Simulation summary

HfGeTe₄ (Cmc2₁) | r²SCAN+rVV10 | heat of formation: -0.53 eV per atom
Tl2CS3 (C2/c), (31-2) surface | r²SCAN+rVV10 | surface formation energy: 0.28 J m-2
MgSiO3 post-perovskite (Cmcm) | DFT (r2SCAN) | bulk modulus B0: 225 GPa [measured: bulk modulus = 248 GPa (post-perovskite, zero-pressure value from equation-of-state fit to high-pressure data, laser-heated diamond anvil cell)]
Ac2MgHfS6 (P21/c) | DD-RSH-CAM with spin-orbit coupling | theoretical band gap: 3.30 eV
Bi₁₅MoSb₁₆Te₄₈ (Cm) | r²SCAN+rVV10 | heat of formation: -0.19 eV per atom
Cs₂(N₃)I (P4/mbm), (112)-oriented surface | r²SCAN+rVV10 | surface formation energy: 0.23 J m-2
ordered Ba₀.₇₅Sr₂.₂₅BiBr₃ (R3̄m) | hybrid DFT (HSE06) | cell volume per atom: 40.7 Å3/atom
Ti₃S₄ (P6₃/m), (112̄0)-oriented surface, slab: large | RPBE | RPBE adsorption energy of Cl: -1.52 eV | *OH adsorption energy ΔE from RPBE: -1.36 eV | Cl adsorption energy minus OH adsorption energy (RPBE): -0.16 eV
TiGe₆NbMoF₂₄ (P1) | r²SCAN+U+rVV10 | D_calc: 3.93 g/cm3 | E_hull (compound itself excluded from the hull): 18 meV atom⁻¹
Co3B (I4/mcm), (101) surface | DFT (r2SCAN) | work function Φ: 4.44 eV
ordered SiSe₀.₅S₁.₅ (C2) | hybrid DFT (HSE06) | theoretical band gap: 2.43 eV
Heusler TmAu₂In | DFT (r2SCAN) | modulus of rigidity: 27 GPa | elastic modulus (E): 74 GPa
CsTaO₃ (caesium tantalate) (Pbcm), (110)-oriented surface | DFT (r2SCAN) | surface formation energy: 0.25 J m-2
Sr₇FeTa₄V₄O₂₄ (P1) | r²SCAN+U | heat of formation: -3.11 eV per atom
AlNb₃(PO₄)₆ (R3) | DFT (r2SCAN) | heat of formation: -2.66 eV per atom
TiW₄C₅ (P6̄m2) | DFT (r2SCAN) | heat of formation: -0.35 eV per atom